Simulation summary

| crystal | case | method | remark | initial-state Bader charge of Cu (no core hole) [e] | Bader charge of Cu with the core hole (hole charge included) [e] |
|---|---|---|---|---|---|
| clean Cu(111) surface | surface Cu atom (bonded to 9 Cu, and to P of the adsorbate; 0.1 Å above the adsorbate-free surface's top heavy atom) beside reacted PCl3 (split into P (on Cu) and 3 × Cl (on Cu)), θ = 1.14 nm⁻² | r2SCAN on r2SCAN+rVV10 geometries | other products may be lower | 0.07 | 0.56 |